Calculated properties

compound & functional & remark & reaction energy for dissociation at 0 K [eV] \\
\hline
gas-phase dissociation HI⁻ (in loosely held pieces) → I⁻ + H & ωB97M-V//ωB97X-D3(BJ) & not checked against measurements & 0.16 \\
I⁺ formation from GeI⁺ by Ge loss in the gas phase & ωB97M-V//ωB97X-D3(BJ) & not checked against measurements; an atom's spin-orbit lowering may be too small & 5.90 \\
gas-phase dissociation AlF3(CO)⁺ (in loosely held pieces) → AlF2(CO)⁺ + F & ωB97M-V//ωB97X-D3(BJ) & not checked against measurements; DFT may falsely share the charge between the ion's pieces & 1.37 \\
gas-phase dissociation FeCp(SiH3)(CO)2⁺ → FeCp(SiH3)(CO) + CO⁺ & ωB97M-V//ωB97X-D3(BJ) & not checked against measurements; the double hybrid and the other functionals disagree & 8.44 \\